| crystal | symmetry | functional | r²SCAN band gap including spin–orbit coupling [eV] |
|---|---|---|---|
| InBi₂Cl | R3m | r2SCAN with spin-orbit coupling | 0.00 |
| TlSb₂O₃I | R3 | r2SCAN with spin-orbit coupling | 2.05 |